Calculated properties

monoclinic CuCaAlSe$_3$ (copper calcium aluminum selenide) (Cm) | r²SCAN | average volume per atom 25.5 A^3/atom
Co (Fm-3m) | LDA | magnetic moment per atom 1.49 Bohr magnetons per atom [experimental value: saturation moment per atom 1.7 μB (close-packed cubic)]
trigonal Cs$_2$Li$_4$MoO$_6$ (cesium lithium molybdenum oxide) (P$\bar{3}$m1) | r²SCAN | average volume per atom 13.2 A^3/atom
tetragonal Co$_5$CuAl$_4$ intermetallic (P4/mmm), at 2.5 GPa | r²SCAN | average volume per atom 11.1 A^3/atom
tetragonal MnNi$_5$Cu$_2$ intermetallic (I4/mmm) | MACE-MPA-0 (machine-learned potential) | average volume per atom 11.5 A^3/atom
trigonal KFeAlH$_6$ (potassium iron aluminum hydride) (P312), lattice fixed to that of KOsAlH$_6$ | PBEsol+DMFT | highest long-lived on-site d-electron moment in the paramagnetic (PM) phase 0.000 μ_B | largest instantaneous d-shell magnetic moment 1.290 μ_B
tetragonal HfAgSi$_2$ (hafnium silver silicide) (P4/nmm), lattice fixed to that of HfCuSi$_2$ | r²SCAN | bulk modulus B$_0$ 192 GPa
ZrTi3O8 (Pm), +2.4% uniaxial strain along [010] | LDA | computed electronic band gap 2.48 eV